{"compound": "AgNb3F18", "space_group": "R-3", "method": "r2SCAN+rVV10", "modulus of elasticity in shear [GPa]": 13, "Young's modulus of elasticity [GPa]": 33}
{"compound": "AgK₅O₂S", "space_group": "#123", "method": "r2SCAN+rVV10", "modulus of elasticity in shear [GPa]": 12, "Young's modulus of elasticity [GPa]": 33}
{"compound": "Ca₃O₇Sn₂", "space_group": "#36", "method": "r²SCAN", "modulus of elasticity in shear [GPa]": 71, "Young's modulus of elasticity [GPa]": 183}
{"compound": "Sc4C2SBr", "space_group": "P-6m2", "method": "r²SCAN", "modulus of elasticity in shear [GPa]": 74, "Young's modulus of elasticity [GPa]": 180}
{"compound": "CaO₁₂Sn₃Ti₄", "space_group": "#107", "method": "r²SCAN", "modulus of elasticity in shear [GPa]": 50, "Young's modulus of elasticity [GPa]": 126}
{"compound": "MoO₆W", "space_group": "#174", "method": "r2SCAN+U", "modulus of elasticity in shear [GPa]": 31, "Young's modulus of elasticity [GPa]": 75}
{"compound": "BiNiSe", "space_group": "#31", "method": "r2SCAN+rVV10", "modulus of elasticity in shear [GPa]": 41, "Young's modulus of elasticity [GPa]": 106}
{"compound": "double perovskite Ba2ScNbO6", "space_group": "Fm-3m", "method": "r²SCAN", "modulus of elasticity in shear [GPa]": 101, "Young's modulus of elasticity [GPa]": 250}
{"compound": "N₅ReTi₄", "space_group": "#87", "method": "r²SCAN", "modulus of elasticity in shear [GPa]": 119, "Young's modulus of elasticity [GPa]": 317}
{"compound": "PdPtSi2", "space_group": "Pmc21", "method": "r²SCAN", "modulus of elasticity in shear [GPa]": 74, "Young's modulus of elasticity [GPa]": 193}
{"compound": "O₄Pb₂Th", "space_group": "#139", "method": "r2SCAN+U", "modulus of elasticity in shear [GPa]": 28, "Young's modulus of elasticity [GPa]": 69}
{"compound": "Sr2CuGa2P3", "space_group": "P-6m2", "method": "r²SCAN", "modulus of elasticity in shear [GPa]": 51, "Young's modulus of elasticity [GPa]": 122}